Computed values

Rb4Au2SbP (Amm2, No. 38) / r2SCAN+rVV10 shifted to the HSE06 gap / long-wavelength limit of the optical refractive index n∞ 2.58 / high-frequency relative permittivity 6.67 / RI at 589 nm 3.25 / long-wavelength birefringence 0.495 / Δn(589 nm) 0.665 / absorption threshold for vertical transitions at α = 1 μm⁻¹ 2.11 eV
LaCuAsF (P4/nmm) / r²SCAN / 5d orbital population per La atom (occupied states) 1.6 / centre of gravity of the occupied La 5d states with respect to the Fermi energy -4.35 eV / 4f orbital population per La atom (occupied states) 0.2 / centre of gravity of the occupied La 4f states with respect to the Fermi energy -3.14 eV / 3d orbital population per Cu atom (occupied states) 9.7 / centre of gravity of the occupied Cu 3d states with respect to the Fermi energy -3.29 eV
Ti4Fe3Co (Pmmm, No. 47) / r²SCAN / N_3d(EF) of Ti in states/(eV·Ti atom) 0.30 / N_3d(EF) of Fe in states/(eV·Fe atom) 0.42 / N_3d(EF) of Co in states/(eV·Co atom) 0.25
CaAl5 (P6/mmm, No. 191) / r²SCAN / interband part of Im ε(ω) at a photon energy of 3 eV 12 / interband part of Im ε(ω) at a photon energy of 5 eV 3.4